compound & symmetry & experiment & method & remark & E_f [eV per atom] \\
\hline
hexagonal Sr2AuCuP2 & P-6m2 & - & PET-OMat-S (machine-learned potential) & - & -0.9 \\
orthorhombic ordered Hf0.5Zr0.5Zn2 & Immm & - & DFT-LDA & doubtful: it includes the strain energy of another functional's geometry & -0.3 \\
rhombohedral ordered Hg0.25Cd0.75S0.75Te0.25 & R3m & - & r²SCAN & - & -0.6 \\
trigonal Sb2Se3 & P-3m1 & Sb2Se3 (orthorhombic, Pnma): formation enthalpy -127 kJ/mol & r²SCAN+D3(BJ) & - & -0.3 \\
Mg4Zr4CuPd7 & Cm & - & GGA-PBEsol & - & -0.6 \\
trigonal Ta3WSi2C6 & P3m1 & - & HSE & doubtful: it includes the strain energy of another functional's geometry & 0.1 \\
tetragonal WPt2Cd & P4/mmm & - & r²SCAN & - & -0.3 \\
Mg5RhCu & P4/mmm & - & r²SCAN+SOC & - & -0.1 \\
cubic Nb6MnIn & Pm-3 & - & HSE & - & 0.2 \\
In2CoNiSb2 & R3m & - & GGA-PBEsol & - & -0.1 \\
tetragonal ordered NaZnSb0.5As0.5 & P-4m2 & - & GGA-PBEsol & - & -0.2 \\
trigonal ScAgMo2O8 & P-3m1 & - & r²SCAN+rVV10 & - & -2.3 \\